* amorphous oxide of Ga and Zn in the atomic ratio 2:1, O atom (bonded to 1 Ga and 2 Zn; 3.12 Å from the defect) at interstitial H (charge +1; as a hydroxyl; nearest metals Ga at 2.4 Å, Zn at 2.5 Å, Zn at 2.5 Å, Ga at 2.7 Å and Ga at 2.8 Å): r²SCAN (remark: not checked against measurements; a learned potential made the glass; without the cell's charged background, about 0.2 eV higher per unit of positive charge; with the core hole its sign may differ) initial-state O 1s core-level binding energy shift relative to the O average in the defect-free film -0.35 eV, change in the atom's initial-state O 1s binding energy on introducing the defect 0.09 eV
* clean Ir(111) surface, W atom (in F4W; bonded to 4 F, and to Ir of the surface) of the adsorbed product of the step WF5* → WF4* + F* (earlier: WF6 dissociates at its bond to F), surface coverage 0.98 nm⁻²: r2SCAN ΔSCF on r2SCAN+rVV10 geometries (remark: its lab check passed, but had no case like this; its calibration, in a metal, may not carry over; the product may have lower forms; less sure for a transition metal in a compound) W 4f7/2 core-level binding energy relative to E_F (calibrated against one experimental peak) 34.25 eV